| Compound | Symmetry | Case | Functional | Average DOS within approximately ±0.4 eV of the Fermi level [states/eV per atom] |
|---|---|---|---|---|
| SrIn6Ga2 | P4/mmm | - | DFT-r2SCAN | 0.405 |
| Ru3CuAl4 | Pmmm | - | DFT (LDA) | 0.333 |
| CaYIr4 | F-43m | Lu substituting for Y, 1 in 4 | DFT-HSE06 | 0.584 |
| Ag5Cu4 | P-3m1 | neutral copper vacancy (V_Cu) (next to 3 Ag and 9 Cu), calculated in a cell of 36 atoms | DFT-r2SCAN | 0.278 |
| Hf5NbN6 | P-6m2 | neutral niobium vacancy (V_Nb), calculated in a cell of 48 atoms | DFT-HSE06 | 0.211 |
| Zr2TiRuN4 | P21/m | - | HSEsol | 0.184 |
| Mg3NbIr4 | P4/mmm | - | DFT-PBEsol | 0.268 |
| Ta3CN2 | P-6m2 | - | DFT-HSE06 | 0.296 |